Within HSE06, the tungsten-lutetium pair (W_Hf–Lu_Hf) in baddeleyite-type hafnium(IV) oxide (charge -1, spin 1, about C1 symmetry, nucleus: Hf with 7 O at 2.05 to 2.25 Å, 3.41 Å from the atom with the most spin) (remark: hardly checked against measurements for such a metal; the isotropic part lacks core polarization) is found to have an isotropic ¹⁷⁷Hf hyperfine coupling a of 7.82 MHz and an axial ¹⁷⁷Hf hyperfine coupling b (A∥ = a + 2b) of -0.24 MHz.